a free-standing (101) film of 8 cation layers cut from polar orthorhombic (Pca21) Hf0.5Zr0.5O2, polar axis c, Hf and Zr in alternate planes, at -3% biaxial strain, with 1 × (OH⁻ added on the positive face and H⁺ added on the negative face) per 35 Å² cell / r²SCAN+rVV10 (remark: not checked against measurements; rough, as the bare film leaves this phase) / energy of reaction of the pristine film with H₂O, per charge pair formed on its faces (negative if exothermic) -3.275 eV
a free-standing (001) film of 6 cation layers cut from polar orthorhombic (Pca21) ZrO2, polar axis c, with 2 × (O added as a peroxide) on each face per 27 Å² cell, faces named by its polarization as cut / PBEsol on r²SCAN+rVV10 geometries (remark: not checked against measurements; the film left that phase as it relaxed, and what it became depends on the search; rough, as the bare film leaves this phase) / adsorption energy per O atom as peroxide, relative to the bare film and O₂ (negative if favorable) -0.006 eV